HSE06 gives HfZnGa₂ in P4/mmm, no. 123 a density of states within about 0.2 eV of the Fermi level of 0.256 states/eV per atom, a mean Fermi velocity of 8.588 10⁵ m/s, a shear modulus (Hill average) of 69.57 GPa, a Young's modulus (Hill average) of 172.4 GPa, an elastic constant C11 of 198.7 GPa and an elastic constant C12 of 62.30 GPa. WC gives ZnHgTe2 in P3m1 (+3% biaxial strain in the (11-20) plane) an energy relative to the unstrained cell of 12.84 meV/atom and a mean in-plane stress, positive in tension of 2.148 GPa. BEEF-vdW gives Ca₂SeH₂ in P3̄m1, no. 164 a formation energy of -1.13 eV/atom. HSE06 gives SrPdZn in P6̄m2, no. 187 a volume of 24.6 Å³/atom. optB88-vdW predicts that La₄Zn₄Ge₂InSn in Imm2, no. 44 has a density of states within about 0.4 eV of the Fermi level of 0.740 states/eV per atom. HSE06 predicts that CsZn₂BO₃Cl₂ in R32, no. 155 (-1.5% (0001) biaxial strain) has a theoretical smallest direct gap of 5.953 eV, an energy relative to the unstrained cell of 3.249 meV/atom and a mean in-plane stress, positive in tension of -1.475 GPa. PBEsol predicts that BiCuO₂ in P6₃/mmc, no. 194 has a bulk modulus of 107 GPa. HSE06 predicts that SrP in Immm, no. 71 has a theoretical band gap of 0.82 eV. r2SCAN gives AgAlSe2 in P3m1 (remark: without LO-TO splitting) a highest zone-center phonon of 362 cm-1. HSE12 gives Sn₂Si₂CGe₃ in Amm2, no. 38 a density of states within about 0.2 eV of the Fermi level of 0.057 states/eV per atom, a shear modulus (Hill average) of 48.48 GPa, a Young's modulus (Hill average) of 121.3 GPa, a Poisson's ratio (Hill average) of 0.252, a Vickers hardness (empirical estimate) of 7.320 GPa and a longitudinal speed of sound in a polycrystal of 5.355 km/s. PBEsol gives K₃InBr₄ in I4/mmm, no. 139 (under biaxial strain of +3.6% in the (001) plane, other dimensions fixed) an energy relative to the unstrained cell of 10.89 meV/atom and a mean in-plane stress, positive in tension of 1.237 GPa. PBEsol gives Ti₅S₄ in I4/m, no. 87 a bulk modulus of 105 GPa.